Calculated properties

DD-PBE0 on HSE06 geometries run on monoclinic ZrO2 (P21/c), F on O's site next to N on O's site, charge -1, spin 1/2, on the O site with 4 Zr at a mean 2.21 Å and the O site with 3 Zr at a mean 2.09 Å, about C1 symmetry, nucleus: Zr with 6 O at 2.10 to 2.30 Å and 1 F at 2.18 Å, with the most spin (remark: not checked against measurements) finished: quadrupole coupling eQVzz/h of ⁹¹Zr = -19.4 MHz